rSCAN run on LiH (Fm-3m), (001) surface, 22.1 Å film finished: ionization potential (IP) = 4.35 eV
r2SCAN run on ordered MoS0.25Se0.25Te1.5, neutral molybdenum monovacancy (V_Mo) (next to 2 Mo, 1 S and 5 Te) in a sheet, relative to the pure elements, supercell of 24 atoms (remark: doubtful: it includes the strain energy of another functional's geometry) finished: E_f = 1.96 eV
SevenNet-0 (machine-learned potential) run on anhydrite (CaSO4) (Cmcm), neutral S vacancy, 36-atom cell, from the pure elements finished: E_f = 13.79 eV
PBE+D3(BJ) run on WMo2S3Se3 (Cm), freestanding sheet, 1-layer slab finished: calculated Eg (direct) = 1.677 eV